Calculated properties

Within PBE, the (100) surface of CaPd2As2 (space group I4/mmm) (6.5 Å film) is found to have a surface energy of 0.76 J/m².

Within r2SCAN+rVV10, WAsI (space group Pm) (remark: doubtful: it includes the strain energy of another functional's geometry) is found to have a formation energy of 0.15 eV per atom.

Within r2SCAN+D3(BJ), a neutral oxygen monovacancy (next to 3 Ga and 1 Mg) in inverse spinel MgGa$_2$O$_4$ (space group Imma, No. 74) (vs. pure elements, 28 atoms/cell) (remark: doubtful: it includes the strain energy of another functional's geometry) is found to have a formation energy of 5.58 eV.

Within MACE-MPA-0+D3(BJ) (machine-learned potential), HfZr3O8 (space group P1) is found to have a bulk modulus of 210 GPa.

Within LDA, the (100) surface of FeB-type HfSi (space group Pnma) (3.4 Å film) (remark: doubtful: it includes the strain energy of another functional's geometry) is found to have a surface energy of 2.84 J/m².

Within LDA, a (11$\bar{2}$0) slab of Ca$_2$NH (space group P$\bar{3}$m1, No. 164) (10.4 Å thick layer) is found to have an electron affinity of 1.83 eV.

A (010) slab of In$_3$GaAs$_2$Sb$_2$ (space group Cm, No. 8) (6.6 Å thick layer) was studied in HSE06, where its electron affinity equals 4.30 eV.

Bh CoPt (space group P-6m2) was studied in MACE-MPA-0 (machine-learned potential), where its lowest optical phonon at the zone centre (negative if imaginary) equals 133.8 cm⁻¹.